Within r²SCAN, Bi1 In1 O8 V2 in #13 (2 + 2 superlattice) is found to have a density of 6.470 g/cc, a mean nearest-neighbour (NN) spacing of 1.826 Å, a cell length a of 5.066 Å, a unit-cell edge length b of 11.24 Å, a unit-cell parameter c of 4.990 Å and a β (conventional cell) of 90.56 deg. BaLiAgGa in P2/m (1 + 1 superlattice) was studied in r²SCAN, where its density equals 5.062 g/cc, its mean nearest-neighbour (NN) spacing equals 2.819 Å, its cell length a equals 6.282 Å, its unit-cell edge length b equals 4.571 Å, its unit-cell parameter c equals 7.943 Å and its β (conventional cell) equals 112.2 deg. Within GGA-PBEsol, Y2MoO2 in I4/mmm is found to have a density of 5.569 g/cc, a mean nearest-neighbour (NN) spacing of 2.445 Å, a cell length a of 3.849 Å, a unit-cell parameter c of 12.31 Å and a mean interatomic distance between yttrium and its 4 nearest neighbouring atoms of 2.214 Å. ordered In₀.₇₅Ga₀.₂₅Te₀.₅S₀.₅ in #6 was studied in GGA-PBEsol, where its density equals 5.724 g/cc, its mean nearest-neighbour (NN) spacing equals 2.558 Å, its cell length a equals 4.737 Å, its unit-cell edge length b equals 4.130 Å, its unit-cell parameter c equals 10.88 Å and its β (conventional cell) equals 90.31 deg.